Task: estimate the PET-OMat-S (machine-learned potential) result for ZrAl2Sn intermetallic (space group Pmm2) (-2% [100] uniaxial strain).
Answer: E(ε) − E(0) 3.643 meV atom⁻¹ and uniaxial stress σ (positive in tension) -2.798 GPa

Task: estimate the SevenNet-l3i5 (machine-learned potential) result for the magnesium cadmium zinc oxide MgCdZnO3 (space group Cm) (applied [010]–[001] shear of +3%).
Answer: E(ε) − E(0) 2.005 meV atom⁻¹ and τ 1.556 GPa

Q: What does SevenNet-0 (machine-learned potential) give for Sb2FeGaO6 (space group R3) (-4.5% (0001) biaxial strain, out-of-plane dimension fixed)?
A: The E(ε) − E(0) is 34.11 meV atom⁻¹ and the mean in-plane stress σ∥ (positive = tensile) is -10.77 GPa.

Q: What does PBE give for the cadmium mercury zinc selenide CdHgZn2Se4 (space group P3m1) (biaxially strained by +1% in the (11-20) plane)?
A: The E(ε) − E(0) is 1.200 meV atom⁻¹ and the mean in-plane stress σ∥ (positive = tensile) is 0.781 GPa.

Q: What does PBEsol give for InGaZnO4 (space group R3m) (-1.2% uniaxial strain along [0001])?
A: The E(ε) − E(0) is 1.002 meV atom⁻¹ and the uniaxial stress σ (positive in tension) is -2.102 GPa.

Q: What does GFN1-xTB (tight binding) give for Ga3AlAs4 (space group I-42m) (+2% uniaxial strain along [100])?
A: The E(ε) − E(0) is 1.601 meV atom⁻¹ and the uniaxial stress σ (positive in tension) is 1.101 GPa.

Task: estimate the PBEsol result for copper zinc germanium selenide (Cu2ZnGeSe4) (space group I-4) (-2% [110] uniaxial strain).
Answer: E(ε) − E(0) 2.246 meV atom⁻¹ and uniaxial stress σ (positive in tension) -1.642 GPa

Q: What does SevenNet-0+D3(BJ) (machine-learned potential) give for reidite (zirconium silicate) (biaxially strained by -1% in the (001) plane)?
A: The E(ε) − E(0) is 2.674 meV atom⁻¹ and the mean in-plane stress σ∥ (positive = tensile) is -4.323 GPa.